{"formula": "amorphous HfO2 surface with an OH density of 6.7 nm⁻²", "case": "reaction C5H7O2* + H2 → Hacac + H* at a full inhibitor layer of acetylacetone (enol) (bound by Hacac + OH* → C5H7O2* + H2O; 3.3 per nm²), 1.19 nm² supercell, gas pressure 10 Pa", "xc": "transition-state theory on HSE06-D3(BJ)//r2SCAN+rVV10", "remark": "r2SCAN+rVV10 missed its lab check on layers' densities and losses; a lower path may exist; no saddle was found; one patch of a glass that a learned potential made; the loss may only thin the layer", "log10 of the net rate per site in s⁻¹, ignoring competing reactions (150 °C)": -19.1, "log10 of the net rate per site in s⁻¹, ignoring competing reactions (250 °C)": -13.8, "log10 of the net rate per site in s⁻¹, ignoring competing reactions (350 °C)": -10.2, "log10 of the net rate per site in s⁻¹, ignoring competing reactions (450 °C)": -7.6}
{"formula": "Si2ON2", "sg": "Cmc2_1", "case": "Mg-on-Si substitution (MgSi), under the most favourable growth conditions for the dopant, Δμ_Mg = -2.26 eV and Δμ_Si = -1.6 eV relative to the elemental phases", "xc": "r2SCAN with HSE06 band edges + a polaron self-interaction correction", "remark": "not checked against measurements", "formation energy with Fermi level at valence band top (charge -1) [eV]": 7.27}